Computed values

| Formula | Symmetry | Case | Method | Electron band mass [m_0] |
|---|---|---|---|---|
| rhombohedral CaPbTl2Se2Br2 | R3m | m/n superlattice, m = 2, n = 2 | r2SCAN+rVV10 | 0.61 |
| monoclinic Li3AgH4Se2S2 | P2 | m/n superlattice, m = 2, n = 2 | LMBJ | 0.63 |
| InCl | Fm-3m | - | DFT (r2SCAN) | 0.27 |
| tetragonal CaMgPb2P4 | I-4 | m/n superlattice, m = 3, n = 3 | DFT (r2SCAN) | 0.18 |
| tetragonal cadmium germanium nitride | I-42d | - | TM | 0.12 |
| monoclinic Pb3SeSI2 | Cm | m/n superlattice, m = 1, n = 1 | DFT (PBEsol) | 0.29 |
| orthorhombic Cd2TaN3 | Cmc21 | - | DFT-LDA | 0.58 |
| rhombohedral Sc3InSe3S3 | R3 | m/n superlattice, m = 1, n = 1 | MGGAC | 0.82 |